First-principles data

Crystal	Space group	Case	Functional	Remark	Result
CuAlSnSe4	I-4, no. 82	-2% equibiaxial strain in (001)	HSE06	-	lattice constant a 5.547 Å; lattice constant c 11.31 Å; density 5.009 g/cm³; mean distance to the nearest neighbour 2.428 Å; shortest distance from Al to its first shell of neighbours 2.400 Å; longest distance from Al to its first shell of neighbours 2.400 Å
MgIn2S4	I-42m, no. 121	-	PET-OMat-S+D3(BJ) (machine-learned potential)	-	bulk modulus 35 GPa
NbZr3Ga2	Fmm2, no. 42	-	SCAN	doubtful: the average over energy may be far from the value at the Fermi level itself, and can even change the other way	density of states within about 0.2 eV of the Fermi level 0.720 states/eV per atom
Cs3RbN6I2	P4, no. 75	-	HSE06	doubtful	electron effective mass 0.68 electron masses